DFT results

We ran DFT (PBEsol) on InNi$_{2}$Zr (No. 194) and found that its mean atomic volume is 15.6 Å³/atom.
When AlZn$_{2}$AgSe$_{2}$S$_{2}$ (No. 42) is calculated with DFT (LDA), the computed bandgap energy is 1.25 eV.